HSE06 on r2SCAN geometries run on amorphous In-Ga oxide (In:Ga = 3:1), O atom (bonded to 2 In and 1 Ga; 1.97 Å from the defect) at an O vacancy holding one H (charge -1; as H on metal; the missing O was bonded to 1 In and 2 Ga; nearest metals Ga at 1.8 Å, In at 2.0 Å, Ga at 2.7 Å, Ga at 3.0 Å and Ga at 3.5 Å) (remark: such values missed their lab check; a learned potential made the glass; it may ionize in a larger cell; metals trap two of the electrons, and in HSE06 such forms are almost never as stable as charge +1) finished: C_Q (e²qQ/h) of ¹⁷O = 5.59 MHz
r²SCAN run on a-InGaZnO₄, O atom (bonded to 2 Ga and 1 Zn; 2.57 Å from the defect) at interstitial H (charge -1; as a hydroxyl; nearest metals Zn at 2.3 Å, Zn at 2.5 Å, Ga at 2.6 Å, Zn at 2.6 Å and Ga at 2.7 Å) (remark: such values missed their lab check; a learned potential made the glass; metals trap two of the electrons, and in HSE06 such forms are almost never as stable as charge +1) finished: C_Q (e²qQ/h) of ¹⁷O = 4.92 MHz, EFG tensor asymmetry = 0.48
LAK on r2SCAN geometries run on amorphous In-Ga-Zn oxide (In:Ga:Zn = 1:1:4), O atom (neighbours Ga at 1.92 Å (which has 4 O), Zn at 1.94 Å (4 O), Zn at 1.99 Å (4 O), Zn at 2.06 Å (4 O); 2.96 Å from the defect) at interstitial H (charge -1; as H on metal; nearest metals Zn at 1.7 Å, In at 2.0 Å, Zn at 2.4 Å, Zn at 3.1 Å and Ga at 3.3 Å) (remark: such values missed their lab check; a learned potential made the glass; usually not the lowest form at this charge) finished: C_Q (e²qQ/h) of ¹⁷O = 0.90 MHz, EFG tensor asymmetry = 0.68
r²SCAN run on amorphous 5:1:3 indium-gallium-zinc oxide, O atom (bonded to 1 In, 1 Ga and 1 Zn; 3.92 Å from the defect) at interstitial H (charge +1; as a hydroxyl; nearest metals Ga at 2.4 Å, Zn at 2.5 Å, Zn at 2.6 Å, Zn at 3.1 Å and Ga at 3.2 Å) (remark: such values missed their lab check; a learned potential made the glass; includes a lasting rearrangement of the glass) finished: C_Q (e²qQ/h) of ¹⁷O = 4.86 MHz, EFG tensor asymmetry = 0.23
LAK on r2SCAN geometries run on amorphous In-Zn-O with In:Zn = 1:3, O atom (bonded to 1 In and 3 Zn; 3.42 Å from the defect) at interstitial H (charge +1; as a hydroxyl; nearest metals Zn at 2.3 Å, Zn at 2.4 Å, Zn at 2.5 Å, Zn at 2.6 Å and Zn at 2.7 Å) (remark: such values missed their lab check; a learned potential made the glass) finished: C_Q (e²qQ/h) of ¹⁷O = 1.95 MHz
HSE06 on r2SCAN geometries run on amorphous In-Zn-O with In:Zn = 1:1, O atom (bonded to 2 In and 1 Zn; 3.23 Å from the defect) at interstitial H (charge -1; as a hydroxyl; nearest metals In at 2.6 Å, In at 2.7 Å, In at 2.7 Å, Zn at 2.9 Å and Zn at 3.1 Å) (remark: such values missed their lab check; a learned potential made the glass; metals trap two of the electrons, and in HSE06 such forms are almost never as stable as charge +1; includes a lasting rearrangement of the glass) finished: C_Q (e²qQ/h) of ¹⁷O = 5.31 MHz
HSE06 on r2SCAN geometries run on amorphous 1:2:1 indium-gallium-zinc oxide, O atom (bonded to 2 In, 1 Ga and 1 Zn; 2.91 Å from the defect) at an O vacancy holding two H (charge +2; as one H on metal and a hydroxyl; the missing O was bonded to 1 Ga and 3 Zn; nearest metals Zn at 1.8 Å, Zn at 1.9 Å, Zn at 2.1 Å, Ga at 2.4 Å and In at 3.4 Å) (remark: such values missed their lab check; a learned potential made the glass) finished: C_Q (e²qQ/h) of ¹⁷O = 2.81 MHz
r²SCAN run on a-In₂O₃, O atom (bonded to 5 In; to 4 In without the defect; 2.76 Å from the defect) at an O vacancy holding one H (charge +1; as H on metal; the missing O was bonded to 3 In; nearest metals In at 1.9 Å, In at 2.3 Å, In at 2.4 Å, In at 3.4 Å and In at 4.0 Å) (remark: such values missed their lab check; a learned potential made the glass) finished: C_Q (e²qQ/h) of ¹⁷O = -1.01 MHz, EFG tensor asymmetry = 0.69
LAK on r2SCAN geometries run on amorphous In-Ga-Zn oxide (In:Ga:Zn = 2:1:2), O atom (bonded to 3 In and 1 Ga; 2.74 Å from the defect) at interstitial H (charge -1; as H on metal; nearest metals In at 1.8 Å, In at 2.0 Å, In at 3.0 Å, Ga at 3.0 Å and Zn at 3.2 Å) (remark: such values missed their lab check; a learned potential made the glass; usually not the lowest form at this charge) finished: C_Q (e²qQ/h) of ¹⁷O = -2.51 MHz
LAK on r2SCAN geometries run on amorphous In-Ga-Zn oxide (In:Ga:Zn = 1:4:1), O atom (bonded to 3 Ga at 1.88 to 1.99 Å), defect-free, quenched sample 1 (remark: such values missed their lab check; a learned potential made the glass) finished: C_Q (e²qQ/h) of ¹⁷O = 3.89 MHz
HSE06 on r2SCAN geometries run on amorphous 4:2:3 indium-gallium-zinc oxide, O atom (bonded to 2 In and 1 Ga; 2.74 Å from the defect) at an O vacancy (charge 0; the missing O was bonded to 1 In and 2 Ga; nearest metals Ga at 1.5 Å, In at 1.7 Å, Ga at 2.9 Å, In at 3.0 Å and Zn at 3.2 Å) (remark: such values missed their lab check; a learned potential made the glass) finished: C_Q (e²qQ/h) of ¹⁷O = 5.01 MHz
HSE06 on r2SCAN geometries run on amorphous In-Ga oxide (In:Ga = 1:5), O atom (bonded to 2 In and 1 Ga; to 2 In and 2 Ga without the defect; 2.93 Å from the defect) at an O vacancy (charge 0; the missing O was bonded to 4 Ga; nearest metals Ga at 1.3 Å, Ga at 1.6 Å, Ga at 2.3 Å, Ga at 2.3 Å and Ga at 3.4 Å) (remark: such values missed their lab check; a learned potential made the glass) finished: C_Q (e²qQ/h) of ¹⁷O = 3.38 MHz
HSE06 on r2SCAN geometries run on amorphous 10:1:1 indium-gallium-zinc oxide, O atom (bonded to 4 In; 3.09 Å from the defect) at interstitial H (charge +1; as a hydroxyl; nearest metals In at 2.6 Å, In at 2.7 Å, In at 2.8 Å, Ga at 3.0 Å and In at 3.2 Å) (remark: such values missed their lab check; a learned potential made the glass) finished: C_Q (e²qQ/h) of ¹⁷O = 2.34 MHz
r2SCAN with semicore states run on amorphous 2:1:1 indium-gallium-zinc oxide, O atom (bonded to 2 In and 1 Ga at 1.88 to 2.12 Å), defect-free, quenched sample 6 (remark: such values missed their lab check; a learned potential made the glass) finished: C_Q (e²qQ/h) of ¹⁷O = 5.37 MHz
r²SCAN run on amorphous In-Ga-Zn oxide (In:Ga:Zn = 1:1:2), O atom (bonded to 1 Ga and 2 Zn; 2.74 Å from the defect) at interstitial H (charge -1; as H on metal; nearest metals Zn at 1.7 Å, In at 2.0 Å, Zn at 2.5 Å, Ga at 3.1 Å and Zn at 3.1 Å) (remark: such values missed their lab check; a learned potential made the glass; usually not the lowest form at this charge; the sign means little, as η is near 1) finished: C_Q (e²qQ/h) of ¹⁷O = 4.57 MHz, EFG tensor asymmetry = 0.91
HSE06 on r2SCAN geometries run on a-Ga₂O₃, O atom (bonded to 3 Ga; 3.83 Å from the defect) at an O vacancy (charge +2; the missing O was bonded to 3 Ga; nearest metals Ga at 2.6 Å, Ga at 2.8 Å, Ga at 2.8 Å, Ga at 3.0 Å and Ga at 3.2 Å) (remark: such values missed their lab check; a learned potential made the glass) finished: C_Q (e²qQ/h) of ¹⁷O = 5.66 MHz
LAK on r2SCAN geometries run on amorphous In-Zn-O with In:Zn = 1:2, O atom (bonded to 1 In and 3 Zn; 3.14 Å from the defect) at an O vacancy (charge +2; the missing O was bonded to 1 In and 3 Zn; nearest metals In at 2.3 Å, Zn at 2.4 Å, Zn at 2.5 Å, Zn at 2.7 Å and Zn at 3.3 Å) (remark: such values missed their lab check; a learned potential made the glass; the sign means little, as η is near 1) finished: C_Q (e²qQ/h) of ¹⁷O = -2.90 MHz
r²SCAN run on amorphous In-Ga-O with In:Ga = 1:1, O atom (bonded to 3 In and 1 Ga; to 2 In and 1 Ga without the defect; 3.04 Å from the defect) at an O vacancy holding one H (charge +1; as H on metal; the missing O was bonded to 4 In; nearest metals In at 2.2 Å, In at 2.3 Å, In at 2.4 Å, In at 2.5 Å and In at 3.7 Å) (remark: such values missed their lab check; a learned potential made the glass) finished: C_Q (e²qQ/h) of ¹⁷O = -3.04 MHz, EFG tensor asymmetry = 0.20
r²SCAN run on amorphous 3:1:2 indium-gallium-zinc oxide, O atom (bonded to 1 In, 1 Ga and 1 Zn; to 1 In, 1 Ga and 2 Zn without the defect; 1.80 Å from the defect) at interstitial H (charge +1; as a hydroxyl; nearest metals In at 2.6 Å, In at 2.7 Å, In at 2.7 Å, Zn at 2.9 Å and Ga at 3.0 Å) (remark: such values missed their lab check; a learned potential made the glass; the structure isn't a minimum in HSE06) finished: C_Q (e²qQ/h) of ¹⁷O = 3.97 MHz, EFG tensor asymmetry = 0.89
r²SCAN run on amorphous Ga-Zn-O with Ga:Zn = 1:1, O atom (bonded to 2 Ga and 2 Zn; to 2 Ga and 1 Zn without the defect; 2.69 Å from the defect) at an O vacancy (charge +2; the missing O was bonded to 1 Ga and 3 Zn; nearest metals Zn at 2.0 Å, Zn at 2.3 Å, Zn at 2.5 Å, Ga at 3.2 Å and Ga at 3.2 Å) (remark: such values missed their lab check; a learned potential made the glass; includes a lasting rearrangement of the glass) finished: C_Q (e²qQ/h) of ¹⁷O = 2.90 MHz, EFG tensor asymmetry = 0.32
LAK on r2SCAN geometries run on amorphous 1:3:2 indium-gallium-zinc oxide, O atom (bonded to 1 Ga and 2 Zn; 3.56 Å from the defect) at an O vacancy holding one H (charge -1; as H on metal; the missing O was bonded to 1 In and 2 Ga; nearest metals Ga at 1.5 Å, Ga at 1.7 Å, In at 2.7 Å, Zn at 3.1 Å and In at 3.5 Å) (remark: such values missed their lab check; a learned potential made the glass; metals trap two of the electrons, and in HSE06 such forms are almost never as stable as charge +1) finished: C_Q (e²qQ/h) of ¹⁷O = 4.18 MHz
HSE06 on r2SCAN geometries run on amorphous Ga-Zn-O with Ga:Zn = 1:5, O atom (bonded to 1 Ga and 3 Zn; 2.61 Å from the defect) at an O vacancy holding one H (charge +1; as H on metal; the missing O was bonded to 1 Ga and 3 Zn; nearest metals Zn at 1.5 Å, Zn at 2.1 Å, Zn at 2.1 Å, Ga at 2.4 Å and Zn at 3.4 Å) (remark: such values missed their lab check; a learned potential made the glass) finished: C_Q (e²qQ/h) of ¹⁷O = -3.13 MHz
LAK on r2SCAN geometries run on amorphous 5:1:6 indium-gallium-zinc oxide, O atom (bonded to 2 In, 1 Ga and 1 Zn; 3.20 Å from the defect) at interstitial H (charge -1; as a hydroxyl; nearest metals Zn at 2.3 Å, Zn at 2.4 Å, In at 2.7 Å, In at 2.7 Å and In at 3.1 Å) (remark: such values missed their lab check; a learned potential made the glass; metals trap two of the electrons, and in HSE06 such forms are almost never as stable as charge +1; includes a lasting rearrangement of the glass; the sign means little, as η is near 1) finished: C_Q (e²qQ/h) of ¹⁷O = -2.61 MHz